Calculated properties

We ran r2SCAN on the (010) facet of rubidium palladium platinum carbide (Rb$_4$PdPtC$_4$) in C2/m (5.3 Å thick layer) (remark: doubtful: it includes the strain energy of another functional's geometry) and found that its surface energy per unit area is 0.28 J/m^2.

When P substituting for C (next to 3 Si and 1 Ta) in TaSiC2 in P3m1 (6.25% P) is calculated with PBEsol, the density of states within about 0.4 eV of the Fermi energy is 0.258 states/eV per atom.